Calculated properties

| Crystal | Symmetry | System | Functional | Remark | Magnetization M [μB/atom] | lab value |
|---|---|---|---|---|---|---|
| FeZnSSe | Cm | - | vdW-DF-cx | - | 0.00 | - |
| Rb₆MnO₄ | P6₃mc | - | r²SCAN | not the ground state | 0.45 | - |
| C14 Laves phase TiFe2 | P63/mmc | - | WC | - | 0.32 | - |
| Ba₂TiRuO₆ | Amm2 | - | r²SCAN | doubtful | 0.20 | - |
| Fe₂InO₄ | R3̄m | spins alternating (10-10) planes | PBEsol | - | 0.00 | - |
| RhNiCu | I4mm | - | PBE | - | 0.44 | - |
| Cr₄Ir₇Ge₆ | Im3̄m | - | PBE | - | 0.80 | - |
| VSTe | P-3m1 | on the lattice of MoSTe | PBE+D3(BJ) | - | 0.26 | - |
| manganese chromite (MnCr₂O₄) | I4₁md | +3% biaxial strain in the (100) plane | r²SCAN | - | 0.00 | unstrained MnCr2O4 (phase not stated): saturation moment per atom = 0.171 μB (4.2 K, measured at 10 kOe) |
| IrCo | R-3m | -2.25% biaxial strain in the (0001) plane | PBE | not the ground state | 0.82 | - |
| CoPt₂Ni | Pmmm | +3% biaxial strain in the (100) plane | LDA | - | 0.77 | - |
| Na₃FeTi₇O₁₇ | Cm | - | PBE+U | - | 0.18 | - |